compound & symmetry & case & theory & remark & result \\
\hline
MoSi2 & I4/mmm & Mn migration by the interstitial mechanism & optB86b-vdW on r2SCAN geometries & not checked against measurements; may not be converged with the cell's size; a lower path may be missing & highest saddle-point energy along the Mn diffusion path relative to bulk Mn 6.29 eV \\
titanium & P6$_3$/mmc, #194 & palladium diffusing interstitially & r²SCAN & not checked against measurements; a lower path may be missing & highest saddle-point energy along the Pd diffusion path relative to bulk Pd 1.58 eV \\
zirconium diboride & P6/mmm, #191 & rhenium diffusing interstitially & RPBE on r2SCAN geometries & not checked against measurements; may not be converged with the cell's size & highest saddle-point energy along the Re diffusion path relative to bulk Re 13.31 eV \\
titanium diboride & P6/mmm, #191 & osmium diffusing interstitially & optB86b-vdW on r2SCAN geometries & not checked against measurements; may not be converged with the cell's size & highest saddle-point energy along the Os diffusion path relative to bulk Os 12.56 eV \\